We ran r2SCAN+rVV10 on a polar o-phase (Pca21) ZrO₂ (011) film with 8 layers of metal ions and vacuum on both sides (polar axis c, with 1 × (O²⁻ added on the positive face and O²⁻ taken off on the negative face) per 38 Å² cell) (remark: not checked against measurements; includes the effect of the field from its faces' net charge; it may have no barrier to the lower form; only metastable) and found that its excess stress per face along the cell's 5.27 Å edge (positive if tensile) is -1.73 N/m, its excess stress per face perpendicular to the cell's 5.27 Å edge (positive if tensile) is 5.58 N/m and its magnitude of the shear excess stress per face along the cell's 5.27 Å edge is 0.05 N/m.